Calculated properties

| Compound | Symmetry | System | Functional | Remark | Result |
|---|---|---|---|---|---|
| intermetallic Mg3Zr4 | - | (101)-oriented slab, about 9 Å thick ({771} on the underlying cubic axes), with In for the outermost Mg | HSE | - | work function 3.4 eV |
| orthorhombic TaVSi (tantalum vanadium silicide) | Pnma | (001) surface plane, 15.7 Å film | r²SCAN | - | work function 4.4 eV |
| monoclinic Zn3Cd3S2SeTe3 | Cm | - | HSE | - | energy of mixing from Cd6S2SeTe3 and Zn6S2SeTe3 in the Cm structure 2.839 meV/atom |
| SrMg2F6 | P-31m | (10-11) surface, 13.6 Å film | r²SCAN | - | calculated band gap 7.1 eV |
| Ta2Al | I4/mcm | (101) surface, 9.9 Å film | EAM (force field) | - | surface energy 1.5 J/m² |
| monoclinic Hf4PtS10 (hafnium platinum sulfide) | C2/m | 2D form, 1 layer | rVV10 | - | cleavage energy 0.4 J/m² |
| Cd3Zn3Se5Te | Cm | neutral Cd vacancy (site 2 of 3), 36-atom cell, from the pure elements | LDA | doubtful: it includes the strain energy of another functional's geometry | formation energy 3.2 eV |
| monoclinic Ca2WO5 (calcium tungsten oxide) | C2 | (001) surface plane, 16.1 Å film | SevenNet-0 (machine-learned potential) | - | surface energy 0.6 J/m² |
| BeAgVO4 | I-4 | neutral Be-on-Ag antisite, 35-atom cell | TASK | - | net spin moment of the cell 1 μB; largest spin moment on one atom 0.306 μB |
| cubic MnHfF6 (manganese hafnium fluoride) | Fm-3m | neutral vacancy on the Hf sublattice, 32-atom cell, from the pure elements | r²SCAN | doubtful | formation energy 14.2 eV |
| monoclinic intermetallic CaY3Bi4 | P2/c | - | r²SCAN | - | formation energy -1.1 eV per atom |
| intermetallic ZrAuIn | - | (10-10)-oriented slab, about 12 Å thick (on the ordered crystal's own axes), with Ag for the outermost Au | rMS-RPBEl | - | work function 3.7 eV |
| rhombohedral CaB2NbO6 | R-3 | neutral Li interstitial, 40-atom cell, from the pure elements | r2SCAN+rVV10 | doubtful: it includes the strain energy of another functional's geometry | formation energy 0.6 eV |
| Ti5Hf2C2N5 | P-1 | - | r2SCAN+SOC | - | density of states within about 0.4 eV of the Fermi level 0.312 states/eV per atom |
| tetragonal intermetallic TiTa8 (100) | I4/mmm | 9.8 Å film | HSEsol | - | work function 3.8 eV |
| hexagonal lanthanum sulfofluoride (LaSF) | P-6m2 | Se on the F site, 1 in 18 | MS1 | - | net spin moment of the cell 0.999 μB; largest spin moment on one atom 0.270 μB |